Computed values

Task: estimate the DFT-r2SCAN result for cubic PtAg3 (Pm-3m) ([001] axis strained uniaxially by +2%).
Answer: near-Fermi-level density of states (DOS, window half-width ≈ 0.2 eV) 0.285 states/eV per atom, average vF 9.943 10⁵ m/s, strain energy 1.642 meV per atom and longitudinal stress in uniaxial tension (+) or compression (−) 1.526 GPa